Computed values

binary-encounter-Bethe (BEB) theory on Hartree-Fock orbitals with an ωB97M-V threshold predicts that gaseous ZnBr2 (name: zinc dibromide) (remark: not checked against measurements) has a total electron-impact ionization cross section at 100 eV of 9.95 Å², a total electron-impact ionization cross section at 200 eV of 7.77 Å², a total electron-impact ionization cross section at 500 eV of 4.66 Å² and a total electron-impact ionization cross section at 1000 eV of 2.89 Å².
r2SCAN+rVV10 predicts that the reaction Zr(NMe2)4 → C8H23N4Zr* + H* (by C-H scission, with the H going to the surface's N; Zr(NMe2)4 = tetrakis(dimethylamido)zirconium) on clean TiN (100) facet (1.16 nm² cell) has a final-state (FS) bond length of the new H–N bond of 1.04 Å.
r2SCAN+rVV10 predicts that a C atom (in C5H7O2; bonded to O and 2 C; one of 2 alike) of reacted acetylacetone (enol) (split into C5H7O2 (on Ga) and H (on N)) on clean (10-10)-oriented GaN surface (coverage 1.01 per nm²) (remark: other products may be lower) has a d(C–O) of 1.29 Å, a minimum C–C bond length of 1.39 Å, a maximum C–C bond length of 1.49 Å and a perpendicular height above the outermost heavy atom of the adsorbate-free substrate of 2.5 Å.
HSE06 gives zinc at an interstitial site in zinc-blende GeSi (No. 216) (remark: a lower state may be missing; a charge may not be stable; this method missed its lab check) a trap level Et − Ev (+/2+) of 0.17 eV and a trap depth Ec − Et (+/2+) of 0.92 eV.
r2SCAN+rVV10 gives a slab of Pca2_1 HfO₂(111) in contact on both sides with the Si face of short-circuited CoSi₂(111) electrodes (6 cation planes thick, fluorite-type CoSi2 strained to fit the film, abrupt single-domain model, polarization counted from cubic fluorite) (remark: not checked against measurements; the electrode is strained by up to 5.3%) a zero-field OOP polarization of the mid-film geometry (ref. cubic fluorite) of 35.1 μC cm⁻², a D (mid-film) of 36.0 μC cm⁻² and a relative change in out-of-plane lattice spacing from bulk to film center at the same in-plane lattice of 0.1 %.
HSE06 on r2SCAN geometries predicts that a Zn atom (bonded to 5 O; 3.98 Å from the defect) at an O vacancy holding one H (charge +1; as H on metal; the missing O was bonded to 4 Zn; nearest metals Zn at 1.8 Å, Zn at 2.0 Å, Zn at 2.5 Å, Zn at 3.0 Å and Ga at 3.0 Å) in amorphous ternary oxide containing gallium and zinc in a mole ratio of 1 to 2 (remark: such values missed their lab check; a learned potential made the glass) has a ⁶⁷Zn C_Q of 28.2 MHz.
transition-state theory with Eckart tunneling on PW6B95-D3(BJ)//ωB97X-D3(BJ) predicts that the gas-phase ligand exchange Ru(dmpd)2 + AlH3 → RuH(dmpd) + AlH2(dmpd) (dmpd: 2,4-dimethylpentadienyl) (remark: not checked against measurements; in ωB97M-V at 300 °C it's limited by the products' separation, so only an upper bound; one step's saddle wasn't found in DFT) has a log10 of the high-pressure-limit rate constant (cm³ molecule⁻¹ s⁻¹) at 100 °C of -29.4, a log10 of the high-pressure-limit rate constant (cm³ molecule⁻¹ s⁻¹) at 200 °C of -24.4, a log10 of the high-pressure-limit rate constant (cm³ molecule⁻¹ s⁻¹) at 300 °C of -21.1 and a log10 of the high-pressure-limit rate constant (cm³ molecule⁻¹ s⁻¹) at 400 °C of -18.7.
HSE06 on r2SCAN geometries predicts that an O atom (neighbours Ga at 1.92 Å (which has 5 O), Ga at 1.95 Å (3 O), In at 2.19 Å (5 O); 2.67 Å from the defect) at an O vacancy (charge +1; the missing O was bonded to 3 Ga; nearest metals Ga at 1.8 Å, Ga at 2.4 Å, Ga at 2.8 Å, Ga at 2.9 Å and Ga at 3.1 Å) in amorphous In-Ga-Zn oxide (In:Ga:Zn = 1:4:1) (remark: not checked against measurements; a learned potential made the glass; this form is never the stable one in HSE06) has a contact hyperfine parameter for O-17 of -58.6 MHz, a principal ¹⁷O hyperfine coupling constant of smallest magnitude of -47.8 MHz, an intermediate-magnitude principal value of the ¹⁷O hyperfine tensor of -48.2 MHz and a principal ¹⁷O HFCC (largest in magnitude) of -79.8 MHz.
ωB97X-D3(BJ) gives the MoOCl₄ + Si(NH₂)(OSiH₃)₃ → MoO(NH₂)Cl₃ + SiCl(OSiH₃)₃ transition state (gas phase) (singlet path; second reactant: a molecular model of an amino group on oxide; surface modeled: silicon oxynitride) a bond-forming Si···Cl distance of 2.31 Å and a MBO of the forming Si–Cl bond of 0.63.
r2SCAN (VASP) predicts that Nb on Al's site at the antiphase boundary on (111) in Al3Sc (Pm-3m) (with a shift of 1/2[1-10]) has a relaxation volume at a bulk-like site far from the fault plane of 6.9 Å^3.
r2SCAN+rVV10 predicts that the perovskite compound LaLuO₃ (stress-free, space group Pnma) (remark: not checked against measurements; 4f levels left out) has a normalized projection of the VBM onto O atoms of 0.87, a normalized projection of the VBM onto Lu atoms of 0.07, a normalized projection of the VBM onto La atoms of 0.05, a lanthanum character of the conduction-band-edge states of 0.70 and a lutetium character of the conduction-band-edge states of 0.27.
r²SCAN predicts that an O atom (bonded to 2 In and 1 Zn; 2.96 Å from the defect) at an O vacancy holding two H (charge 0; as two H on metals; the missing O was bonded to 2 In and 2 Zn; nearest metals In at 2.2 Å, In at 2.2 Å, Zn at 2.6 Å, Zn at 3.1 Å and In at 3.7 Å) in amorphous mixed oxide of indium, gallium and zinc in the atomic proportions 2:1:2 (remark: such values missed their lab check; a learned potential made the glass) has a C_Q (e²qQ/h) of ¹⁷O of 5.68 MHz and an electric-field-gradient (EFG) asymmetry η of 0.34.